DFT results

1. amorphous indium gallium zinc oxide with an atomic ratio of In:Ga:Zn = 2:3:1, Ga atom (bonded to 4 O at 1.84 to 1.88 Å) (the higher in coupling of 2 such), pristine, quenched model 7: HSE06 on r²SCAN geometries (remark: such values missed their lab check; a learned potential made the glass) ⁷¹Ga quadrupole coupling constant (C_Q) -13.7 MHz
2. amorphous Ga2O3, Ga atom (bonded to 4 O at 1.81 to 1.90 Å), pristine, quenched model 6: r2SCAN (remark: such values missed their lab check; a learned potential made the glass) ⁷¹Ga quadrupole coupling constant (C_Q) -22.0 MHz, EFG asymmetry parameter η 0.34